DFT results

1. amorphous Si3N4 with 4.3 NH2 and 4.3 NH per nm², carrying the product of N-H* + CoCp2 → N-Co(C5H5)* + CpH, reaction Co(C5H5)* + H2 → CoH* + CpH, cell footprint 1.16 nm²: optB88-vdW//r²SCAN+rVV10 (remark: not checked against measurements; its edge-sharing tetrahedra may be unusually reactive; one patch of a glass that a learned potential made; the precursor's own reaction is doubtful; the reference surface relaxed to a lower form; the slab has a lower form) apparent activation energy relative to the separated reactants 0.40 eV, final-state energy with products adsorbed, relative to reactants at infinite separation 0.33 eV, ΔE_r for non-interacting reactants going to non-interacting products 1.52 eV, reaction energy from the separated reactants to the separated products, with the surface annealed 1.77 eV, energy cost of desorbing the volatile by-product 1.18 eV
2. bare C54-TiSi2(001), tetrakis(dimethylamido)hafnium adsorbed on a full inhibitor layer of 3-hexyne (bound by hexyne → C6H9* + H*; 2.6 per nm²), less one molecule per cell,, 1.57 nm² cell: transition-state theory on r²SCAN+rVV10 (remark: not checked against measurements; the slab has a lower form; with estimated vibrations) log10[k_des,mol (s⁻¹)] at 150 °C 0.5, log10[k_des,mol (s⁻¹)] at 250 °C 5.1, log10[k_des,mol (s⁻¹)] at 350 °C 8.1
3. a-HfO2 (6.7 OH/nm²), reaction HfCl4 → HfCl3* + Cl* at a full inhibitor layer of HCOOH (bound by HCOOH + OH* → CHO2* + H2O; 6.7 per nm²), 10 Pa gas pressure, 1.19 nm² cell: transition-state theory on r²SCAN+rVV10 (remark: not checked against measurements; from a constrained structure, not a true saddle; one patch of a glass that a learned potential made; other bonds change too; with estimated vibrations) log10 of the rate constant from the adsorbed state in s⁻¹ at 250 °C -4.5
4. Si(100)-2×1 fully covered by H–Si–Si–OH dimers with the same orientation along the row, tetrakis(dimethylamido)hafnium adsorbed on a full inhibitor layer of (dimethylamino)trimethylsilane (bound by SiMe3(NMe2) + H* → SiC3H9* + C2H7N; 3.4 per nm²), less one molecule per cell,, cell footprint 1.18 nm²: transition-state theory on HSE06-D3(BJ)//r²SCAN+rVV10 (remark: not checked against measurements; with estimated vibrations) Arrhenius activation energy for molecular desorption (250 °C) 0.78 eV, log10[k_des,mol (s⁻¹)] at 150 °C 9.8, log10[k_des,mol (s⁻¹)] at 250 °C 11.6, log10[k_des,mol (s⁻¹)] at 350 °C 12.8
5. bare TiN(100), reaction [C6H6N]* + InCp → C5H5* + [C6H6N]In (InCp = (cyclopentadienyl)indium) at a full inhibitor layer of aniline (bound by aniline → C6H6N* + ½ H2; 4.5 per nm²), 1.78 nm² cell, gas at 10 Pa: transition-state theory on optB88-vdW//r²SCAN+rVV10 (remark: not checked against measurements; from a constrained structure, not a true saddle; its electronic state is in doubt; with estimated vibrations) k_B T² d ln k/dT for the reaction from the adsorbed state at 250 °C 4.16 eV, log10 of the rate constant from the adsorbed state in s⁻¹ at 250 °C -27.6
6. bare a-Al2O3, tetrakis(dimethylamido)hafnium adsorbed on a full inhibitor layer of aniline (bound by aniline → C6H6N* + H*; 2.7 per nm²), less one molecule per cell,, cell footprint 1.11 nm²: r²SCAN+rVV10 (remark: not checked against measurements; one patch of a glass that a learned potential made) molecular ΔE_ads (negative for binding) -1.29 eV
7. model native oxide of Mo: a-MoO3, 4.1 OH nm⁻², reaction O-H* + Ru(tmm)(CO)3 → O-Ru(CO)3(tmm·H)* (Ru(tmm)(CO)3 = tricarbonyl(trimethylenemethane)ruthenium) at a full inhibitor layer of pyridine (bound by pyridine → C5H4N* + H*; 2.0 per nm²), 10 Pa gas pressure, 1.46 nm² cell: transition-state theory on optB88-vdW//r²SCAN+rVV10 (remark: not checked against measurements; a structure isn't fully relaxed; from a constrained structure, not a true saddle; one patch of a glass that a learned potential made; with estimated vibrations) k_B T² d ln k/dT for the reaction from the adsorbed state at 250 °C 0.85 eV, log10 of the rate constant from the adsorbed state in s⁻¹ at 250 °C 5.0, lg(r_f / s⁻¹) per site, reverse reaction excluded, T = 250 °C 0.6
8. wurtzite ZnO(0001) surface hydroxylated with 5.6 OH/nm² at bridging sites, reaction Ru(tmm)(CO)3 → RuC7H6O3* (in which the surface's O-H bond parts; Ru(tmm)(CO)3 = tricarbonyl(trimethylenemethane)ruthenium) at a full inhibitor layer of (dimethylamino)trimethylsilane (bound by SiMe3(NMe2) + H* → SiC3H9* + C2H7N; 2.8 per nm²), cell footprint 1.44 nm²: r²SCAN+rVV10 (remark: the polar slab has an unscreened field) Bader atomic charge of the O atom taking part in the reaction, at the transition state -1.14 e, Bader atomic charge of the H atom taking part in the reaction, at the transition state 0.59 e, Bader atomic charge of the C atom taking part in the reaction, at the transition state 1.06 e
9. amorphous SiO2 functionalized with 4.1 Si-CH3 groups per square nanometer, reaction RuCp2 → Ru(C5H5)* + C5H5* (opening one of the surface's Si-O bonds; RuCp2 = bis(cyclopentadienyl)ruthenium), cell footprint 1.45 nm²: r²SCAN+rVV10 (remark: may include the release of crowding strain; one patch of a glass that a learned potential made; the slab may have a lower form) newly formed Ru-O bond length in the product 2.06 angstrom, newly formed C-Si bond length in the product 1.92 angstrom
10. clean (110) surface of tungsten, reaction AlMe2(OiPr) → AlMe(OiPr)* + Me* (AlMe2(OiPr) = isopropoxodimethylaluminium) at a full inhibitor layer of aniline (bound by aniline → C6H6N* + ½ H2; 2.7 per nm²), 10 Pa gas pressure, 1.48 nm² cell: transition-state theory on r²SCAN+rVV10 (remark: not checked against measurements; an unconfirmed saddle; the inhibitors move aside, over an unknown barrier; the top may be a constrained point on the way into the layer; with estimated vibrations) log10 of the attempt frequency for reaction from the adsorbed state in s⁻¹ at 250 °C 13.1, log10 of the rate constant from the adsorbed state in s⁻¹ at 250 °C 1.9
11. bare NiSi(010) surface, indexed in Pnma with b as the shortest axis, reaction Hf(NMe2)4 → C8H23HfN4* + H* (by C-H scission; Hf(NMe2)4 = tetrakis(dimethylamido)hafnium) at a full inhibitor layer of aniline (bound by aniline → C6H6N* + H*; 2.7 per nm²), cell footprint 1.13 nm²: r²SCAN+rVV10 (remark: the slab has a lower form) TS bond length of the reacting C–H pair 1.90 angstrom, TS bond length of the reacting H–Si pair 1.60 angstrom, TS bond length of the reacting C–Si pair 3.24 angstrom
12. clean (110) surface of copper, reaction C4H9S* → C4H9* + S* at a full inhibitor layer of butanethiol (bound by BuSH → C4H9S* + ½ H2; 5.6 per nm²), cell footprint 1.08 nm²: transition-state theory on rev-vdW-DF2//r²SCAN+rVV10 (remark: r2SCAN+rVV10 missed its lab check on layers' densities and losses; a surface atom is also pulled from its site; other bonds change too; the products may lie far above their lowest places; with estimated vibrations) log10 k_r (reverse reaction, k_r in s⁻¹) at 250 °C 5.2
13. a-InGaZnO4 (6.9 OH/nm²), reaction O-H* + Ru(EtCp)2 → O-Ru(EtCp)* + EtCpH (Ru(EtCp)2 = bis(ethylcyclopentadienyl)ruthenium) at a full inhibitor layer of aniline (bound by aniline + OH* → C6H6N* + H2O; 4.3 per nm²), less one molecule per cell,, 10 Pa gas pressure, 1.16 nm² cell: transition-state theory on r²SCAN+rVV10 (remark: not checked against measurements; a spectator ligand has slipped on or left its metal; an upper limit; from a constrained structure, not a true saddle; one patch of a glass that a learned potential made; the slab has a lower form; with estimated vibrations) log10 k_r (reverse reaction, k_r in s⁻¹) at 250 °C 10.9, base-10 logarithm of the reactive sticking coefficient, 250 °C -31.4
14. hydroxylated monoclinic ZrO2(-111) with 4.5 bridging OH nm⁻², (2,4-dimethylpentadienyl)(ethylcyclopentadienyl)ruthenium adsorbed, cell footprint 1.33 nm²: transition-state theory on ωB97M-V//r²SCAN+rVV10 (remark: not checked against measurements) Arrhenius activation energy for molecular desorption (250 °C) 1.04 eV, log10[k_des,mol (s⁻¹)] at 150 °C 5.8, log10[k_des,mol (s⁻¹)] at 250 °C 8.2, log10[k_des,mol (s⁻¹)] at 350 °C 9.7, log10[k_des,mol (s⁻¹)] at 450 °C 10.9
15. clean (0001) surface of ruthenium, methoxo(methyl)bis(methylcyclopentadienyl)hafnium adsorbed, 10 Pa gas pressure, 1.01 nm² cell: transition-state theory on optB88-vdW//r²SCAN+rVV10 (remark: not checked against measurements; crowded by its periodic images; the adsorbed molecule has a nearly broken bond) log10 of the fractional coverage of physisorbed or chemisorbed intact molecules in equilibrium with the gas at 250 °C, not counting reactions -0.3
16. clean (110) surface of molybdenum, reaction MoO2Cl2 → MoOCl2* + O* at a full inhibitor layer of octylphosphonic acid (bound by OctPO3H2 → PC8H18O3* + ½ H2; 5.9 per nm²), 10 Pa gas pressure, 1.54 nm² cell: transition-state theory on optB88-vdW//r²SCAN+rVV10 (remark: not checked against measurements; a structure isn't fully relaxed; from a constrained structure, not a true saddle; the inhibitors move aside, over an unknown barrier; with estimated vibrations) k_B T² d ln k/dT for the reaction from the adsorbed state at 400 °C 4.57 eV, log10 of the rate constant from the adsorbed state in s⁻¹ at 400 °C -22.7, base-10 logarithm of the reactive sticking coefficient, 400 °C -35.4